HfZrO4 (P-4m2), ε_biax = -1% in the (001) plane; WC; computed smallest direct gap 4.295 eV
GeSiCSn (Pmm2); PBE+D3; density of states within about 0.2 eV of the Fermi level 0.286 states/eV per atom; mean Fermi velocity 8.200 10⁵ m/s